Calculated properties

- amorphous Ga-Zn oxide (Ga:Zn = 5:1), O atom (of a hydroxyl; neighbours Ga at 1.91 Å (which has 4 O), Ga at 1.94 Å (5 O); H at 0.970 Å; 0.97 Å from the defect) at interstitial H (charge +1; as a hydroxyl; nearest metals Ga at 2.4 Å, Ga at 2.5 Å, Ga at 2.9 Å, Ga at 3.0 Å and Ga at 3.0 Å), 1 eV broadening, energy scale calibrated to ZnO's measured peak: r2SCAN with a full core hole (remark: not checked against measurements; a learned potential made the glass) σ_peak (O K-edge absorption, 1st of 2 peaks) 1.85 Mb, O K-edge XAS peak cross-section (peak 2 of 2) 0.74 Mb
- amorphous In-Ga-O with In:Ga = 3:1, O atom (neighbours Ga at 1.97 Å (which has 5 O), In at 2.24 Å (4 O), In at 2.24 Å (6 O), In at 2.28 Å (5 O); 2.61 Å from the defect) at an O vacancy (charge 0; the missing O was bonded to 3 In and 1 Ga; nearest metals In at 1.7 Å, In at 2.0 Å, Ga at 2.4 Å, In at 2.7 Å and In at 3.6 Å), 1 eV broadening, energy scale calibrated to ZnO's measured peak: r2SCAN with a full core hole (remark: not checked against measurements; a learned potential made the glass) σ_peak (O K-edge absorption, 1st of 2 peaks) 1.28 Mb, O K-edge XAS peak cross-section (peak 2 of 2) 0.56 Mb
- amorphous In-Zn-O with In:Zn = 5:1, O atom (neighbours In at 2.10 Å (which has 5 O), In at 2.11 Å (6 O), In at 2.15 Å (5 O)), defect-free, quenched sample 7, 1 eV broadening, energy scale calibrated to ZnO's measured peak: r2SCAN with half a core hole (remark: not checked against measurements; a learned potential made the glass) σ_peak (O K-edge absorption, 1st of 4 peaks) 1.04 Mb, O K-edge XAS peak cross-section (peak 2 of 4) 0.90 Mb, O K-edge absorption cross section at the 3rd of 4 peaks 0.49 Mb, peak absorption cross section σ_peak at the oxygen K edge (4th peak out of 4) 0.45 Mb
- amorphous indium gallium zinc oxide with an atomic ratio of In:Ga:Zn = 5:1:6, O atom (neighbours Zn at 2.01 Å (which has 4 O), Zn at 2.03 Å (4 O), In at 2.04 Å (5 O), In at 2.18 Å (6 O)), defect-free, quenched sample 7, 1 eV broadening, energy scale calibrated to ZnO's measured peak: r2SCAN with half a core hole (remark: not checked against measurements; a learned potential made the glass) σ_peak (O K-edge absorption, 1st of 4 peaks) 1.04 Mb, O K-edge XAS peak cross-section (peak 2 of 4) 0.96 Mb, O K-edge absorption cross section at the 3rd of 4 peaks 0.88 Mb, peak absorption cross section σ_peak at the oxygen K edge (4th peak out of 4) 0.60 Mb
- amorphous In-Zn-O with In:Zn = 1:2, O atom (neighbours Zn at 1.99 Å (which has 4 O), In at 2.14 Å (6 O), In at 2.17 Å (6 O), In at 2.17 Å (5 O)), defect-free, quenched sample 1, 1 eV broadening, energy scale calibrated to ZnO's measured peak: r2SCAN with half a core hole (remark: not checked against measurements; a learned potential made the glass) σ_peak (O K-edge absorption, 1st of 2 peaks) 1.13 Mb, O K-edge XAS peak cross-section (peak 2 of 2) 0.81 Mb
- a-InGaZnO₄ at a low density of 5.53 g/cm³, O atom (neighbours Ga at 1.84 Å (which has 4 O), Zn at 1.92 Å (4 O), In at 2.07 Å (5 O)), defect-free, quenched sample 8, 1 eV broadening, energy scale calibrated to ZnO's measured peak: r2SCAN with a full core hole (remark: not checked against measurements; a learned potential made the glass) height of the only peak in the O K-edge absorption cross-section 1.38 Mb
- amorphous In-Zn-O with In:Zn = 1:5, O atom (neighbours Zn at 1.92 Å (which has 4 O), Zn at 2.01 Å (4 O), Zn at 2.03 Å (4 O), Zn at 2.18 Å (5 O)), defect-free, quenched sample 5, 1 eV broadening, energy scale calibrated to ZnO's measured peak: LAK with a full core hole on r2SCAN geometries (remark: not checked against measurements; a learned potential made the glass) σ_peak (O K-edge absorption, 1st of 4 peaks) 0.94 Mb, O K-edge XAS peak cross-section (peak 2 of 4) 0.83 Mb, O K-edge absorption cross section at the 3rd of 4 peaks 0.49 Mb, peak absorption cross section σ_peak at the oxygen K edge (4th peak out of 4) 0.48 Mb
- amorphous In-Ga-Zn oxide (In:Ga:Zn = 1:4:1), O atom (neighbours Ga at 1.97 Å (which has 6 O), In at 2.12 Å (6 O), Ga at 2.16 Å (5 O), In at 2.16 Å (6 O)), defect-free, quenched sample 3, 1 eV broadening, energy scale calibrated to ZnO's measured peak: LAK with a full core hole on r2SCAN geometries (remark: not checked against measurements; a learned potential made the glass) σ_peak (O K-edge absorption, 1st of 3 peaks) 1.07 Mb, O K-edge XAS peak cross-section (peak 2 of 3) 0.77 Mb, O K-edge absorption cross section at the 3rd of 3 peaks 0.74 Mb
- amorphous indium gallium zinc oxide with an atomic ratio of In:Ga:Zn = 3:2:1, O atom (of a hydroxyl; neighbours Ga at 2.04 Å (which has 5 O), In at 2.22 Å (6 O), In at 2.41 Å (6 O); H at 0.972 Å; 0.97 Å from the defect) at interstitial H (charge +1; as a hydroxyl; nearest metals Ga at 2.5 Å, In at 2.6 Å, In at 2.8 Å, In at 3.1 Å and In at 3.3 Å), 1 eV broadening, energy scale calibrated to ZnO's measured peak: LAK with a full core hole on r2SCAN geometries (remark: not checked against measurements; a learned potential made the glass) σ_peak (O K-edge absorption, 1st of 3 peaks) 1.44 Mb, O K-edge XAS peak cross-section (peak 2 of 3) 0.80 Mb, O K-edge absorption cross section at the 3rd of 3 peaks 0.69 Mb
- amorphous In-Zn-O with In:Zn = 2:1, O atom (neighbours In at 2.04 Å (which has 5 O), In at 2.12 Å (6 O), In at 2.30 Å (6 O), In at 2.42 Å (6 O)), defect-free, quenched sample 2, 1 eV broadening, energy scale calibrated to ZnO's measured peak: r2SCAN with half a core hole (remark: not checked against measurements; a learned potential made the glass) σ_peak (O K-edge absorption, 1st of 4 peaks) 0.88 Mb, O K-edge XAS peak cross-section (peak 2 of 4) 0.74 Mb, O K-edge absorption cross section at the 3rd of 4 peaks 0.99 Mb, peak absorption cross section σ_peak at the oxygen K edge (4th peak out of 4) 0.36 Mb
- amorphous Ga-Zn-O with Ga:Zn = 1:2, O atom (neighbours Ga at 1.81 Å (which has 4 O), Zn at 1.94 Å (4 O), Zn at 2.02 Å (4 O), Zn at 2.21 Å (4 O)), defect-free, quenched sample 4, 1 eV broadening, energy scale calibrated to ZnO's measured peak: LAK with a full core hole on r2SCAN geometries (remark: not checked against measurements; a learned potential made the glass) σ_peak (O K-edge absorption, 1st of 3 peaks) 1.01 Mb, O K-edge XAS peak cross-section (peak 2 of 3) 0.96 Mb, O K-edge absorption cross section at the 3rd of 3 peaks 0.62 Mb
- amorphous indium gallium zinc oxide with an atomic ratio of In:Ga:Zn = 2:3:1, O atom (neighbours Ga at 1.83 Å (which has 4 O), Ga at 1.84 Å (4 O), Zn at 2.06 Å (4 O)), defect-free, quenched sample 1, 1 eV broadening, energy scale calibrated to ZnO's measured peak: r2SCAN with a full core hole (remark: not checked against measurements; a learned potential made the glass) σ_peak (O K-edge absorption, 1st of 2 peaks) 1.23 Mb, O K-edge XAS peak cross-section (peak 2 of 2) 1.11 Mb